Simulation summary

Compound	Symmetry	Theory	Result	expt.
monoclinic tribasic sodium phosphate	P21/m, no. 11	DFT (r2SCAN)	volume 13.2 Å³/atom	-
monoclinic Cu2SiTe2S	Cc, no. 9	r2SCAN+rVV10	calculated band-gap energy 0.71 eV	-
cubic AlHfOs2	Fm-3m, no. 225	DFT (r2SCAN)	electrical resistivity of a square nanowire 8 nm wide at 300 K (r2SCAN) 29.3 μΩ-cm	-
Sr(ClO2)2	C2/m	DFT (r2SCAN)	ε∞ 3.13	-
rhombohedral Al2MgSe4	R-3m, no. 166	HSE06, on the structure from r2SCAN, of the electrons alone, at long wavelengths	index of refraction calculated with HSE06 2.250; HSE06 birefringence 0.125	-
tetragonal SrSiP2	I-42d, no. 122	DFT (r2SCAN)	r2SCAN-calculated ε_inf 8.60	-
orthorhombic Na2PoTe	Cmcm, no. 63	r2SCAN+rVV10	D_calc 4.74 g/cm3; cohesive energy (E_coh) 2.50 eV/atom	-
Sr2H2IBr	P4mm	r2SCAN+rVV10	formation energy per atom -1.50 eV/atom	-
orthorhombic GaSrSi	Pmmm, no. 47	DFT (r2SCAN)	magnetic moment 0.00 μB/atom	-
Ba2Hg2InSn	P-6m2	DFT (PBEsol)	magnetic moment 0.00 μB/atom	-
B1 lead(II) telluride	-	DFT (PBEsol)	formation energy per atom -0.37 eV/atom	formation enthalpy -16.7 kcal/mol (altaite)
rhombohedral HgCaO2	R-3m, no. 166	hybrid DFT (HSE06)	calculated minimum direct band gap 4.31 eV; calculated energy gap including spin-orbit interaction 3.79 eV; D_calc 6.48 g/cm3; energy above the convex hull of competing phases -129 meV atom⁻¹	-